First-principles data

According to transition-state theory on HSE06-D3(BJ)//r2SCAN+rVV10 with a ωB97M-V cluster correction, the reaction Si2H6(g) → SiH3* + SiH3* (dissociative adsorption) at the two atoms of one dimer (bare Si and bare Si) on 2×1-reconstructed Si(001), otherwise Cl-terminated (surface cell area 2.36 nm²) (remark: r2SCAN+rVV10 missed its lab check on barriers) has a lg(r/s⁻¹) per free surface site, gas → TS, 1 Torr, 400 °C of 3.1, a lg(r/s⁻¹) per free surface site, gas → TS, 1 Torr, 600 °C of 2.8, a lg(r/s⁻¹) per free surface site, gas → TS, 1 Torr, 800 °C of 2.7, a lg(r/s⁻¹) per free surface site, gas → TS, 1 Torr, 1000 °C of 2.6, a log10(k/s⁻¹) from the adsorbed state at 400 °C of 8.6 and a log10(k/s⁻¹) from the adsorbed state at 600 °C of 9.4. According to transition-state theory on HSE06-D3(BJ)//r2SCAN+rVV10, the etch step (*O)SiF3 + H2O(g) → *OH + SiF3(OH)(g) (H2O breaking the last Si-O back bond; once the site has reacted with 1 HF) on α-quartz SiO$_2$(0001) with 9.7 OH per nm², all in geminal Si(OH)2 pairs (surface unit cell of 1.44 nm²) (remark: r2SCAN+rVV10 missed its lab check on barriers) has a log10 of the pseudo-first-order rate constant in s⁻¹ per free site, from the gas at 1 Torr and 25 °C of -13.3, a log10 of the pseudo-first-order rate constant in s⁻¹ per free site, from the gas at 1 Torr and 250 °C of -7.2, a log10 of the pseudo-first-order rate constant in s⁻¹ per free site, from the gas at 1 Torr and 600 °C of -3.8, a log10(k/s⁻¹) from the adsorbed state at 25 °C of -7.4, a log10(k/s⁻¹) from the adsorbed state at 250 °C of 1.3 and a log10(k/s⁻¹) from the adsorbed state at 600 °C of 6.0. At the transition-state theory on rev-vdW-DF2//r2SCAN+rVV10 level, the reaction SiH4(g) → SiH3* + H* (dissociative adsorption; SiH3 goes to the Ge atom and H to the Si atom) at the two atoms of one dimer (bare Si and bare Ge) on unpassivated, adsorbate-free Si(001) surface, 2×1 (surface cell area 2.36 nm²) (remark: r2SCAN+rVV10 missed its lab check on barriers) shows a lg(r/s⁻¹) per free surface site, gas → TS, 1 Torr, 400 °C of 2.3, a lg(r/s⁻¹) per free surface site, gas → TS, 1 Torr, 600 °C of 2.5, a lg(r/s⁻¹) per free surface site, gas → TS, 1 Torr, 800 °C of 2.7, a lg(r/s⁻¹) per free surface site, gas → TS, 1 Torr, 1000 °C of 2.8, a log10(k/s⁻¹) from the adsorbed state at 400 °C of 9.2 and a log10(k/s⁻¹) from the adsorbed state at 600 °C of 9.9. According to transition-state theory on rev-vdW-DF2//r2SCAN+rVV10, the reaction N-GaMe2* + NH3 → N-GaMe(NH2)* + CH4 (co-reactant's ligand exchange; following N-H* + GaMe3 → N-GaMe2* + CH4; the grafted Ga is bonded to one N and one NH2 of the surface) on GaN(10$\bar{1}$0) with full NH$_2$ coverage of the surface Ga sites and full H coverage of the surface N sites (one per site) (surface cell area 0.99 nm²) (remark: r2SCAN+rVV10 missed its lab check on barriers) has a lg(r/s⁻¹) per free surface site, gas → TS, 1 Torr, 100 °C of -16.8, a lg(r/s⁻¹) per free surface site, gas → TS, 1 Torr, 200 °C of -12.5, a lg(r/s⁻¹) per free surface site, gas → TS, 1 Torr, 300 °C of -9.7, a lg(r/s⁻¹) per free surface site, gas → TS, 1 Torr, 400 °C of -7.6, a log10(k/s⁻¹) from the adsorbed state at 100 °C of -11.7 and a log10(k/s⁻¹) from the adsorbed state at 200 °C of -6.4. At the transition-state theory on RPBE//r2SCAN+rVV10 level, the reaction SiH3Cl(g) → SiH3* + Cl* (dissociative adsorption) at two bonded surface atoms (bare Ge and bare Ge) on H-covered Ge(110) surface, apart from the reacting sites (surface cell area 1.36 nm²) (remark: r2SCAN+rVV10 missed its lab check on barriers) shows a lg(r/s⁻¹) per free surface site, gas → TS, 1 Torr, 300 °C of -6.1, a lg(r/s⁻¹) per free surface site, gas → TS, 1 Torr, 400 °C of -4.9 and a lg(r/s⁻¹) per free surface site, gas → TS, 1 Torr, 500 °C of -4.0. At the transition-state theory on r2SCAN+rVV10 level, the etch step (*N)ZrF3 + HF(g) → *NH + ZrF4(g) (HF breaking the last Zr-N back bond; once the site has reacted with 2 HF; Zr in place of the reacting Si atom; the site also has a dative bond to *NH2) on β-Si$_3$N$_4$(0001) slab capped with 6.0 NH$_2$/nm² and 6.0 NH/nm² (1.50 nm² supercell) (remark: this method missed its lab check on barriers; the products lie above the transition state) shows a common logarithm of the rate in s⁻¹ per empty site for crossing the barrier from the gas at 1 Torr and 250 °C of 0.8 and a common logarithm of the rate in s⁻¹ per empty site for crossing the barrier from the gas at 1 Torr and 600 °C of 1.4. At the transition-state theory on RPBE//r2SCAN+rVV10 level, the reaction Zn(CH3)2(g) + H* → ZnCH3* + CH4(g) (exchange with a surface group; the molecule's C atom bonds to the surface group's H atom, and the rest of the molecule stays on the surface) at a surface P atom on H-covered InP(001)-2×2 (one H on each dimer, 1.39 nm² cell) (remark: not checked against measurements) shows a lg(r/s⁻¹) per free surface site, gas → TS, 1 Torr, 400 °C of -7.3, a lg(r/s⁻¹) per free surface site, gas → TS, 1 Torr, 550 °C of -5.5 and a lg(r/s⁻¹) per free surface site, gas → TS, 1 Torr, 700 °C of -4.3.